r²SCAN run on (001) Ti3B3N surface (Cmcm, orthorhombic), 4.5 Å film finished: surface formation energy = 3.36 J/m2
PET-OMat-S (machine-learned potential) run on (11-20) ordered Ti2CGe0.5Sn0.5 surface (P-6m2, hexagonal), 7.8 Å film finished: surface formation energy = 2.03 J/m2
r²SCAN run on (110) Cu2Ag surface (I4/mmm, tetragonal), 7.7 Å film finished: surface formation energy = 1.33 J/m2
HISS run on Ag2In3 (C2/m), (100) surface, 9.0 Å film (remark: doubtful: it includes the strain energy of another functional's geometry) finished: surface formation energy = 0.42 J/m2
r²SCAN run on Ti3Ir (Immm), (010) surface, 6.6 Å film finished: surface formation energy = 2.27 J/m2
HSE run on (110) ordered LaIn0.5Ga0.5 surface (P4/mmm, tetragonal), 10.7 Å film (remark: doubtful: it includes the strain energy of another functional's geometry) finished: surface formation energy = 0.86 J/m2
HSE run on (101) Cu3ScY2 surface (P4/mmm, tetragonal), 9.6 Å film (remark: doubtful: it includes the strain energy of another functional's geometry) finished: surface formation energy = 1.48 J/m2
r²SCAN run on (11-20) AuLaAs surface (P3m1, trigonal), 4.4 Å film (remark: doubtful: it includes the strain energy of another functional's geometry) finished: surface formation energy = 0.90 J/m2
HSE run on (001) Ga6Ni5 surface (Immm, orthorhombic), 17.8 Å film (remark: doubtful: it includes the strain energy of another functional's geometry) finished: surface formation energy = 1.29 J/m2
r²SCAN run on (100) NiPt8 surface (I4/mmm, tetragonal), 4.1 Å film (remark: doubtful) finished: surface formation energy = 2.16 J/m2
HSE run on (100) AlZn2Pd5 surface (I4/mmm, tetragonal), 4.0 Å film (remark: doubtful: it includes the strain energy of another functional's geometry) finished: surface formation energy = 1.32 J/m2
HSE run on (100) AuPtMg2Ba surface (I4mm, tetragonal), 6.6 Å film (remark: doubtful: it includes the strain energy of another functional's geometry) finished: surface formation energy = 0.78 J/m2